Computed values

Compound	Symmetry	System	Theory	Remark	Work function φ [eV]	lab value
Rh2Si	Pnma	(101) surface, outer planes as cut: Rh/Rh/Rh/Si at depths of 0.0/0.2/0.4/0.7 Å, number 2 by rising energy of 2 such terminations, which differ deeper down, axes: 5.5 × 3.9 × 7.4 Å	optB88-vdW//rev-vdW-DF2	not checked against measurements	5.00	-
single pseudomorphic atomic layer of Pt on Ir(111)	-	-	r2SCAN+rVV10	the added element's arrangement is assumed	5.59	-
Ru	P6_3/mmc, no. 194	(40-41)-oriented surface, vicinal surface without reconstruction, (10-10) terraces ending in two closely spaced planes, edge termination most favoured by PBEsol, whose most undercoordinated atom is 8-coordinate Ru	RPBE on rescaled PBEsol geometries	not checked against measurements	4.62	Ru (hcp, P63/mmc): work function = 4.71 eV (298 K)
TiN	Fm-3m, no. 225	(7 -1 1)-oriented surface, unreconstructed stepped surface with (100) terraces, edge termination favoured by PBEsol at midpoint chemical potentials, minimum coordination number 3 (on N), N-enriched by 0.5 atoms per period vs. bulk and terraces	r2SCAN+rVV10 on rescaled PBEsol geometries	not checked against measurements	3.62	-
CoSi2	-	(1 1 2)-oriented surface, CaF₂ structure, non-reconstructed, cut off-axis from (111), complete Si–Co–Si sandwich atop each terrace, step-edge termination with the third lowest PBEsol energy midway between the Si-rich and Co-rich limits, fewest neighbors on Co (4), 1 fewer Si per edge repeat than bulk and terraces account for	RPBE on rescaled PBEsol geometries	not checked against measurements	4.31	-
N/Cu(111) at 0.25 ML coverage	-	-	DFT (PBEsol)	the added element's arrangement is assumed	5.91	-
IrAl	Pm-3m	(210) surface, outer planes as cut: Ir/Al/Ir/Al at depths of 0.0/0.7/1.3/2.0 Å	optB88-vdW//rev-vdW-DF2	not checked against measurements	4.85	-
PtSi	Pnma	(101) surface, outer planes as cut: Pt/Pt/Si/Si at depths of 0.0/0.1/0.2/0.9 Å, axes: 5.7 × 3.6 × 6.0 Å	optB88-vdW//rev-vdW-DF2	not checked against measurements	5.23	PtSi (Pnma): work function = 4.97 eV